Computed values

LaLuAl2O6 (I-42m), (001) plane strained biaxially by -1% / SevenNet-l3i5 (machine-learned potential) / volume: 10 Å³/atom